First-principles data

PET-MAD-S 1.6 (machine-learned potential) gives hexagonal SnC [P-6m2, #187] (remark: doubtful: it includes the strain energy of another functional's geometry) an energy relative to the Imm2 structure of 598.4 meV/atom.
DFT-r2SCAN predicts that rhombohedral BiIn2GaO6 [R3, #146] has an elastic Debye temperature of 390.7 K.
PET-OMat-S (machine-learned potential) gives Li18Sn5Si3 [P3m1] a formation energy of -0.31 eV/atom.
DFT (LDA) gives Ta3VO10 [Pm] (at 6 GPa) a lattice constant a of 6.373 Å, a lattice constant b of 3.649 Å, a lattice constant c of 7.460 Å, a density of 7.305 g/cm³, a mean distance to the nearest neighbour of 1.853 Å and a shortest distance from Ta to its first shell of neighbours of 1.833 Å.
DFT-PBEsol predicts that CuPt-type In0.5Ga0.5As (at 1 GPa) has a volume of 25.1 Å³/atom.
DFT-PBEsol predicts that orthorhombic CsBaBr3 [Pnma, #62] (in the unit cell of CsPbBr3) has a mean electron effective mass of 0.77 m_e.
PET-OMat-S (machine-learned potential) gives orthorhombic Ga2AlSb3 [Imm2, #44] a volume of 30.1 Å³/atom.
DFT-PBEsol gives tetragonal In5AlP6 [P-4m2, #115] a calculated band gap of 0.67 eV.
r²SCAN+D3(BJ) predicts that Ga5As2Sb3 [R3m] (+3% uniaxial strain along [0001]) has a volume of 26.5 Å³/atom.
DFT-PBE predicts that trigonal Ta4WNbC6 [P3m1, #156] has a density of 13.37 g/cm³, a mean distance to the nearest neighbour of 2.223 Å, a lattice constant a of 3.155 Å, a lattice constant c of 15.44 Å and a mean distance from the Nb site to its 6 nearest neighbours of 2.246 Å.
rVV10 gives trigonal Pt2Si3C3Sn2 [P3m1, #156] ((11-20) plane strained biaxially by +2.4%, remaining dimensions unchanged) a mean distance to the nearest neighbour of 2.135 Å, a shortest distance from Sn to its first shell of neighbours of 2.183 Å and a longest distance from Sn to its first shell of neighbours of 2.345 Å.
DFT-PBE predicts that cubic Cd2AuAg [Fm-3m, #225] has a lowest optical phonon at the zone centre (negative if imaginary) of 74.42 cm⁻¹.
PET-OMat-S (machine-learned potential) gives rhombohedral MgNi4S8 [R-3m, #166] a volume of 17.9 Å³/atom.
rev-vdW-DF2 gives tetragonal CdSnSe2 [P4mm, #99] a volume of 27.2 Å³/atom.
PBE0 predicts that trigonal HfSnS4 [P-3m1, #164] (at 2 GPa) has a calculated smallest direct gap of 3.203 eV.
GFN1-xTB (tight binding) gives trigonal ordered W0.5Mo0.5SeS [P3m1, #156] a volume of 18.1 Å³/atom.